Calculated properties

Crystal; Space group; Case; Functional; Remark; Result
Mg3RhAl3Si2 (magnesium rhodium aluminum silicide); P-62m; (10-10)-oriented surface, 11.6 Å thick; optB88-vdW; doubtful: it includes the strain energy of another functional's geometry; surface energy 0.94 J/m2
phi-AgIn2; I4/mcm; As substituting for In, 1 in 16; DFT-PBEsol; -; substitution energy 0.29 eV
HfTa2WSi2 (hafnium tantalum tungsten silicide); Fmm2; neutral Hf antisite on the W site, 36-atom simulation cell; HISS; -; density of states within about 0.4 eV of the Fermi level 0.408 states/eV per atom
intermetallic Sr3Mg2; P4/mmm; neutral Sr-site vacancy (site 3 of 4), 40-atom simulation cell; DFT-PBEsol; -; density of states within about 0.4 eV of the Fermi level 1.043 states/eV per atom
InBi; Pmmn; (010) surface, 8.5 Å film; HISS+SOC; -; work function 4.31 eV
Ta2W3Mo2; -; (10-11) film, about 11 Å thick (on the ordered crystal's own axes); DFT-HSE06; -; density of states within about 0.2 eV of the Fermi level 0.518 states/eV per atom
Zr5RuSb3 (zirconium ruthenium antimonide); P6_3/mcm; Pb-for-Sb substitution, site fraction 1/12; BEEF-vdW; doubtful: it includes the strain energy of another functional's geometry; substitution energy 0.79 eV
intermetallic Mn4Co3Ni; P4/mmm; (110)-oriented surface, 8.0 Å thick; DFT-r2SCAN; -; surface energy 2.35 J/m2
intermetallic Hf2RuPdBi2; I-42d; (010)-oriented surface, 4.5 Å thick; DFT-HSE06; -; ionization potential 4.17 eV
AuCuGa2O4; P-6m2; (11-20) surface, 6.0 Å film; DFT-r2SCAN; -; electron affinity 4.19 eV
RbLi2InCl6 (rubidium lithium indium chloride); R-3; (11-20)-oriented surface, 12.7 Å thick; HSEsol+SOC; -; electron affinity 3.55 eV
intermetallic HfWCr4; F-43m; -; BLYP; -; density of states within about 0.4 eV of the Fermi level 1.111 states/eV per atom
Ti4VN4 (titanium vanadium nitride); I4/m; Nb-for-vanadium substitution, site fraction 1/4; DFT-PBEsol; -; substitution energy 0.14 eV
intermetallic Ni2AgIn2; P-3m1; (0001)-oriented surface, 10.4 Å thick; HISS; -; density of states within about 0.2 eV of the Fermi level 0.382 states/eV per atom
TaMn2Si (tantalum manganese silicide); Fm-3m; Ga-for-Si substitution, site fraction 1/8; HSE12; -; "spin polarisation near the Fermi level -99.99 %; net spin moment of the cell 9 μB"
intermetallic Fe2ZnAl; P4/mmm; -; DFT-r2SCAN; -; "density of states within about 0.4 eV of the Fermi level 0.548 states/eV per atom; spin polarisation near the Fermi level -42.36 %; largest spin moment on one atom 2.429 μB"